Computed values

- interstitial H in amorphous In2O3 (in cells of 150 atoms), model 3 (150 atoms/cell), Fermi level at E_C, reservoir ½H2: DFT (r2SCAN) (remark: a learned potential made the glass; not checked against measurements) defect formation energy at the lowest-energy site, q = +1 -1.77 eV, formation energy at the energetically preferred site for net charge -1, taking only the hydride form for the -1 state 1.57 eV
- 4H-SiC(000-1), with one H on each top C atom, after replacing 6.1 H per nm² by Br, reaction H(surface) + 1/2 Br2(g) → Br(surface) + 1/2 H2(g), 0.98 nm² cell: r2SCAN+rVV10 (remark: this method missed its lab check on metals; on the hexagonally stacked one of this polytype's two terraces) coverage-averaged reaction energy, 0 → this coverage 0.28 eV
- interstitial hydrogen in amorphous indium silicon oxide (In:Si = 14:1), q = -1, hydroxyl site: O coordinated by In (2.28 Å), In (2.33 Å), In (2.36 Å), next O 2.11 Å away from H: DFT (r2SCAN) (remark: a learned potential made the glass; this method's wavenumbers just missed their lab check) O-H stretching vibration wavenumber without anharmonic correction 3566 1/cm, O-H bond length 0.974 Å, Q_B(H) 0.57 e
- amorphous InGaZnO4 cooled from the melt at 3 K/ps, Ga atom (neighbours O at 1.79, 1.84 and 1.84 Å; nearest metal Ga at 3.01 Å; 2.02 Å from the defect) with the most spin in its sphere at an O vacancy holding one H (charge 0; as H on metal; the missing O was bonded to 1 In, 1 Ga and 2 Zn; nearest metals Ga at 2.0 Å, In at 2.1 Å, Zn at 2.1 Å, Ga at 2.9 Å and Zn at 3.3 Å): HSE06 on r2SCAN geometries (remark: not checked against measurements; a learned potential made the glass; this method's Ga and In couplings were 30 to 70% too small in two measured radicals; the isotropic part lacks core polarization; this form is never the stable one in HSE06) A_iso(⁶⁹Ga) 1200 MHz, ⁶⁹Ga hyperfine tensor principal component with the smallest absolute value 1139 MHz, ⁶⁹Ga HFC tensor principal value of intermediate magnitude 1140 MHz, principal ⁶⁹Ga HFCC (largest in magnitude) 1321 MHz
- h-BN (P63/mmc), Al on B's site, at the measured lattice, charge -1, spin 1/2, about Cs symmetry, nucleus: Al with 3 N at 1.78 to 1.79 Å, part of the defect, 2.42 Å from the atom with the most spin: DD-PBE0 on HSE06 geometries (remark: this charge is never the stable one; the isotropic part lacks core polarization) isotropic ²⁷Al HFCC 377 MHz, axial part b of the aluminum-27 hyperfine interaction (A∥ = A_iso + 2b) 28.8 MHz
- β-phase Ga2O3(010) surface after hydroxylation, with areal densities of 5.8 nm⁻² for terminal OH and 5.8 nm⁻² for bridging OH, reaction O-GaMe2* + H2O2 → O-GaMe(OMe)* + H2O (oxidant's insertion; following O-H* + GaMe3 → O-GaMe2* + CH4; the grafted Ga is bonded to one O and one OH of the surface), lateral cell area of 1.37 nm²: ωB97M-V//r2SCAN+rVV10 (remark: not checked against measurements) adsorption energy before reaction (negative if bound) -1.00 eV, overall reaction energy, from separated reactants to separated products -4.14 eV, overall reaction energy at the best site found, separated reactants to separated products -4.24 eV, reaction energy ΔE, separated reactants → adsorbed products (before desorption) -4.94 eV, E_des of the gaseous product 0.80 eV
- bare, unpassivated NiSi(010) (space group No. 62, Pnma setting, b shortest), intact adsorbed tBuOH, 0.89 nm⁻² coverage: r2SCAN on r2SCAN+rVV10 geometries (remark: the thin slab distorts; the surface is metastable, as it has a lower form) work function of the adsorbate-covered surface 3.64 eV
- TiSi2(C54)(001), rearranged from the bare surface, at 11.5 adsorbed I per nm², removal of one surface atom as SiI4(g), A = 1.57 nm² per surface cell: rev-vdW-DF2//r2SCAN+rVV10 (remark: not checked against measurements; a rebuilt layer, which a real surface needn't reach; an upper bound; r2SCAN+rVV10's magnetism here may be an artefact) energy cost of removal at the easiest site found, with any ligands abstracted from the surface 1.29 eV
- a free-standing (111) film of 6 cation layers cut from monoclinic (P21/c) Hf0.5Zr0.5O2, Hf and Zr in alternate planes, bare, doped with 2 Y for Hf and 1 O vacancy per 49 Å² cell, dopants in the outermost cation layer: PBEsol on r2SCAN+rVV10 geometries (remark: the same calculation in r2SCAN+rVV10 missed its lab check) E_seg(Y) relative to the slab's central layers (negative means segregation is preferred) -0.899 eV per Y
- amorphous gallium zinc oxide with an atomic Ga:Zn ratio of 2:1, Ga atom (with a share of the trapped electrons; neighbours O at 1.91, 1.96 and 1.99 Å; nearest metal Zn at 2.46 Å; 1.59 Å from the defect) at an O vacancy (charge 0; the missing O was bonded to 2 Ga and 1 Zn; nearest metals Ga at 1.6 Å, Zn at 1.8 Å, Ga at 2.3 Å, Ga at 2.5 Å and Zn at 3.4 Å): DFT (r2SCAN) (remark: such values missed their lab check; a learned potential made the glass) NQCC C_Q for Ga-71 -20.2 MHz, electric field gradient asymmetry parameter 0.54
- amorphous indium gallium oxide with an atomic In:Ga ratio of 3:1, In atom (bonded to 6 O; to 5 O without the defect; 3.92 Å from the defect) at an O vacancy holding two H (charge +2; as one H on metal and a hydroxyl; the missing O was bonded to 4 In; nearest metals In at 2.2 Å, In at 2.2 Å, In at 2.2 Å, In at 2.7 Å and In at 3.8 Å): HSE06 on r2SCAN geometries (remark: such values missed their lab check, which had only other elements; a learned potential made the glass; the sign means little, as η is near 1) ¹¹⁵In NMR quadrupolar coupling parameter C_Q 315 MHz
- reaction ScCp2Cl* → ScCpCl* + (Cp)* on Al/Sc-terminated Al3Sc(111) precovered with 5.4 C2H5 per nm², lateral cell area: 2.03 nm²: rev-vdW-DF2 (remark: this method missed its lab check on clean surfaces' barriers; the layer rearranges into a higher form than its reference, and a lower one may exist; DFT didn't follow the whole path) E_TS − E_IS, with the adsorbed reactant as initial state 2.83 eV, energy of the activated complex relative to the reactant in the gas phase 2.12 eV